Calculations on monoclinic YAl2InN4 (space group P2/m, no. 10) with PBEsol yield a compression modulus of 205 GPa. Calculations on orthorhombic ZnSe (space group Cmc2_1, no. 36) with Stillinger-Weber (force field) yield a compression modulus of 63 GPa. Measurements on ZnSe (F-43m) find a bulk modulus of 62.5 GPa. Calculations on tetragonal Sc6CuAuAl4 (space group I4/mmm, no. 139) with PBEsol yield a compression modulus of 89 GPa. With PBEsol, we obtain for tetragonal CrFeCo2 (space group I-4m2, no. 119) (remark: doubtful) a compression modulus of 206 GPa. With SevenNet-l3i5 (machine-learned potential), we obtain for tetragonal La4Y4BiSb3 (space group I4mm, no. 107) a compression modulus of 58 GPa. Calculations on hexagonal Sr6ZnBi2 (space group P-62m, no. 189) with MACE-MPA-0 (machine-learned potential) yield a compression modulus of 21 GPa. Calculations on Ag2Al2S3O (space group C2) with MACE-MPA-0 (machine-learned potential) (remark: doubtful: the cell is unstable against strain in DFT) yield a compression modulus of 46 GPa. Calculations on rhombohedral VZrCN (space group R-3m, no. 166) with MACE-MPA-0 (machine-learned potential) yield a compression modulus of 249 GPa. With PET-OMat-S (machine-learned potential), we obtain for hexagonal ZrNiGe (space group P6_3mc, no. 186) a compression modulus of 140 GPa. With PET-OMAD-S (machine-learned potential), we obtain for Pb4SnSe3TeS (space group Pm) a compression modulus of 37 GPa. Calculations on monoclinic WHfS4 (space group C2/m, no. 12) with r2SCAN+rVV10 yield a compression modulus of 45 GPa. With PBEsol, we obtain for orthorhombic LiGe2As3 (space group Imm2, no. 44) a compression modulus of 47 GPa.